First-principles data

| Crystal | Symmetry | Functional | Result |
|---|---|---|---|
| Os$_3$Sc$_3$Ge$_2$B | P$\bar{6}$, No. 174 | r2SCAN | modulus of rigidity 116 GPa; E 291 GPa |
| lithium niobium oxide (LiNbO$_2$) | P6$_3$/mmc, No. 194 | HSE06 | magnetic moment 0.00 μB per atom |